Computed values

Within GGA-PBEsol, Sn substituting for Sb in a sheet of LiSbSe2 (under +1% of biaxial strain in its plane, 12.5% Sn) is found to have a change in area per atom of 0.000 %.